DFT results

fluorinated β-phase Ga2O3(010) with 11.6 F per square nanometre, reaction Ga* + 3 F* + 3 HBr(g) → Ga vacancy + GaBr3(g) + 3 HF(g) at a top Ga atom (originally bonded to 3 F and 2 O), cell area 1.37 nm²
functional: RPBE//r2SCAN+rVV10
remark: r2SCAN+rVV10 missed its lab check on which materials etch; the surface is metastable, as it has a lower form
net reaction energy per atom removed: 0.70 eV

AgCl (bulk) (space group Fm-3m), etch reaction AgCl(s) + 2 PMe3(g) → AgCl(PMe3)2(g)
functional: r2SCAN+rVV10
net reaction energy per atom removed: -0.35 eV

ZnF2 (bulk) (space group P42/mnm), etch reaction ZnF2(s) + 2 CH4(g) → Zn(CH3)2(g) + 2 HF(g)
functional: rev-vdW-DF2//r2SCAN+rVV10
remark: only r2SCAN+rVV10 has a lab check's verdict
net reaction energy per atom removed: 3.85 eV

fluorinated wurtzite ZnO (10-10) surface with an F coverage of 11.9 nm⁻², reaction Zn* + 2 F* + 2 NMe3(g) → Zn vacancy + ZnF2(NMe3)2(g) at a top Zn atom (originally bonded to 4 F and 1 O), cell area 1.34 nm²
functional: HSE06-D3(BJ)//r2SCAN+rVV10
remark: not checked against measurements; the surface is metastable, as it has a lower form
net reaction energy per atom removed: 0.61 eV

(10-14) facet of CoCl2, reaction Co* + 2 Cl* + 2 Hacac(g) → Co vacancy + Co(acac)2(g) + 2 HCl(g) at a top Co atom (originally bonded to 5 Cl), cell area 1.49 nm²
functional: rev-vdW-DF2//r2SCAN+rVV10
remark: r2SCAN+rVV10 missed its lab check on which materials etch; another spin state is close in energy; its electronic state is in doubt
net reaction energy per atom removed: 1.77 eV

TiO2 (bulk) (space group P42/mnm), etch reaction TiO2(s) + 4 CF3COOH(g) → Ti(CF3COO)4(g) + 2 H2O(g)
functional: ωB97M-V//r2SCAN+rVV10
remark: only r2SCAN+rVV10 has a lab check's verdict
net reaction energy per atom removed: 1.02 eV

(100) facet of HfF4, reaction Hf* + 4 F* + Sn(acac)2(g) → Hf vacancy + HfF3(acac)(g) + SnF(acac)(g) at a top Hf atom (originally bonded to 6 F), cell area 1.52 nm²
functional: ωB97M-V//r2SCAN+rVV10
remark: r2SCAN+rVV10 missed its lab check on which materials etch
net reaction energy per atom removed: 3.16 eV

m-HfO2(-111) fluorinated to 18.3 F per nm², reaction Hf* + 4 F* + 3 CH3OH(g) → Hf vacancy + HfF(OCH3)3(g) + 3 HF(g) at a top Hf atom (originally bonded to already come out onto the surface, 6.3 Å from its site, and has 6 F), reconstructed surface, 1.31 nm² cell
functional: ωB97M-V//r2SCAN+rVV10
remark: r2SCAN+rVV10 missed its lab check on which materials etch; the surface has many rebuilt forms, and lower ones may exist; the surface is metastable, as it has a lower form
net reaction energy per atom removed: 4.18 eV

HfF4(100), reaction Hf* + 4 F* + 4 Ga(NMe2)3(g) → Hf vacancy + Hf(NMe2)4(g) + 4 GaF(NMe2)2(g) at a top Hf atom (originally bonded to 6 F), 1.52 nm² cell
functional: HSE06-D3(BJ)//r2SCAN+rVV10
remark: r2SCAN+rVV10 missed its lab check on which materials etch
net reaction energy per atom removed: 5.00 eV

(10-14) facet of MgCl2, reaction Mg* + 2 Cl* + 2 HBr(g) → Mg vacancy + MgBr2(g) + 2 HCl(g) at a top Mg atom (originally bonded to 5 Cl), cell area 1.56 nm²
functional: HSE06-D3(BJ)//r2SCAN+rVV10
remark: r2SCAN+rVV10 missed its lab check on which materials etch
net reaction energy per atom removed: 3.26 eV

NiCl2 (bulk) (space group R-3m), etch reaction NiCl2(s) + pyridine(g) → NiCl2(py)(g) (py = pyridine)
functional: r2SCAN+rVV10
net reaction energy per atom removed: 1.14 eV

ScF3 (bulk) (space group Pm-3m), etch reaction ScF3(s) + 2 H(Me2amd)(g) → ScF(Me2amd)2(g) + 2 HF(g) (Me2amd = N,N'-dimethylacetamidinate)
functional: rev-vdW-DF2//r2SCAN+rVV10
remark: only r2SCAN+rVV10 has a lab check's verdict
net reaction energy per atom removed: 3.76 eV

(010) facet of YF3, reaction Y* + 3 F* + 3 SiCl4(g) → Y vacancy + YCl3(g) + 3 SiFCl3(g) at a top Y atom (originally bonded to 8 F), cell area 1.66 nm²
functional: RPBE//r2SCAN+rVV10
remark: r2SCAN+rVV10 missed its lab check on which materials etch
net reaction energy per atom removed: 2.40 eV

SnF4(001), reaction Sn* + 4 F* + pyridine(g) → Sn vacancy + SnF4(py)(g) (py = pyridine) at a top Sn atom (originally bonded to 6 F), 1.65 nm² cell
functional: ωB97M-V//r2SCAN+rVV10
remark: not checked against measurements
net reaction energy per atom removed: 2.93 eV

GaF3(01-12) at its fivefold site, reaction Ga* + 3 F* + HNMe2(g) → Ga vacancy + GaF2(NMe2)(g) + HF(g) at a top Ga atom (originally bonded to 5 F), 2.01 nm² cell
functional: RPBE//r2SCAN+rVV10
remark: r2SCAN+rVV10 missed its lab check on which materials etch
net reaction energy per atom removed: 2.60 eV

Cu2O (bulk) (space group Pn-3m), etch reaction 1/2 Cu2O(s) + CH3COOH(g) → Cu(CH3COO)(g) + 0.5 H2O(g)
functional: RPBE//r2SCAN+rVV10
remark: only r2SCAN+rVV10 has a lab check's verdict
net reaction energy per atom removed: 1.74 eV